DFT results

GGA-PBEsol run on In₂CoNiSb₂ (indium cobalt nickel antimonide) [R3m, rhombohedral], +1% biaxial strain parallel to (10-10) finished: cell volume per atom = 19.5 A^3/atom